First-principles data

formula; space group; system; functional; result
In2TeSe; -; 2D slab; GGA-PBE; "average nearest-neighbor distance 2.771 Å; thickness d from the bottommost to the topmost atom 5.473 Å; lattice constant a 4.219 Å; avg. NN distance at the In site (4 neighbors) 2.787 Å"
monoclinic IrP2; P21/c, No. 14; in the IrAs2 lattice; GGA-PBEsol; "average nearest-neighbor distance 2.391 Å; avg. NN distance at the P site (4 neighbors) 2.451 Å"